Calculated properties

BeSiP2 (I-42d), interstitial H | the study of a defect (r2SCAN, against HSE06's band edges) | defect formation energy at mid-gap under the most favorable growth conditions 1.87 eV
tetragonal BeZnGe$_{2}$As$_{4}$ (I-42m, no. 121), B$_{Be}$ | the study of a defect (r2SCAN, against HSE06's band edges) | defect formation energy at mid-gap under the most favorable growth conditions 0.55 eV
CdZnGe2P4 (I-4), N on P's site | the study of a defect (r2SCAN, against HSE06's band edges) | defect formation energy at mid-gap under the most favorable growth conditions 1.80 eV | E$_{form}$ (lowest-energy defect site, midgap E$_{F}$, growth conditions favouring the defect) 1.80 eV
2H-ZnS, Fe$_{i}$ | the study of a defect (r2SCAN, against HSE06's band edges) | defect formation energy at mid-gap under the most favorable growth conditions 2.53 eV | interstitial formation energy at mid-gap (elemental reference) 2.53 eV
trigonal Ca$_{3}$Mg$_{2}$Cu$_{2}$P$_{4}$ (P-3m1, no. 164), C$_{i}$ | the study of a defect (r2SCAN, against HSE06's band edges) | defect formation energy at mid-gap under the most favorable growth conditions 3.32 eV | interstitial formation energy at mid-gap (elemental reference) 3.32 eV
BaZn2O3 (Cmc21), interstitial H | the study of a defect (r2SCAN, against HSE06's band edges) | defect formation energy at mid-gap under the most favorable growth conditions 0.39 eV
triclinic NaLa(SO$_{4}$)$_{2}$ (P-1, no. 2), P$_{S}$ | the study of a defect (r2SCAN, against HSE06's band edges, with one trapped carrier's self-interaction removed) | defect formation energy at mid-gap under the most favorable growth conditions -0.72 eV
monoclinic Ag$_{2}$In$_{2}$Se$_{3}$S (C2, no. 5), Zn$_{In}$ | the study of a defect (r2SCAN+rVV10, against HSE06's band edges) | defect formation energy at mid-gap under the most favorable growth conditions 0.59 eV